Simulation summary

Mo(110)-(2×1)-O (θ = 1/2, 3-fold hollow sites), C atom (bonded to 3 H and C) of intact adsorbed EtOH, θ = 0.89 nm⁻²; r2SCAN ΔSCF on r2SCAN+rVV10 geometries (remark: the hole is probably overscreened in this small cell); C 1s core-electron binding energy (CEBE) from E<sub>F</sub> on a scale anchored to one measured line: 285.80 eV
Ru(0001) (clean surface), C atom (bonded to H and 2 C; one of 2 alike) of intact adsorbed MgCp2, θ = 0.99 nm⁻²; r2SCAN ΔSCF on r2SCAN+rVV10 geometries (remark: its lab check passed, but had no case like this; partly dissociated, with a bond stretched by over 18%); C 1s core-electron binding energy (CEBE) from E<sub>F</sub> on a scale anchored to one measured line: 284.35 eV
TiN(111), with a full layer of O in the places of the next N, and H on one O in three, C atom (bonded to 3 C) of intact adsorbed benzaldehyde, coverage 1.08 per nm²; RPBE ΔSCF on r2SCAN+rVV10 geometries (remark: its lab check passed, but had no case like this; an idealized termination; a bond of the surface opens); C 1s core-electron binding energy (CEBE) from E<sub>F</sub> on a scale anchored to one measured line: 284.70 eV
α-cristobalite SiO<sub>2</sub>(101) slab with single (Q3) silanols at a coverage of 4.9 nm⁻², C atom (in C3H7Cl2Si; bonded to 2 H and 2 C) of the adsorbed product of the step O-H* + Si(nPr)Cl3 → O-Si(nPr)Cl2* + HCl, θ = 0.61 nm⁻²; PBEsol ΔSCF on r2SCAN+rVV10 geometries (remark: its lab check passed, but had no case like this; the product may have lower forms); C 1s BE (vs. E<sub>vac</sub> of the adsorbate-free surface, one-point calibration to experiment): 290.42 eV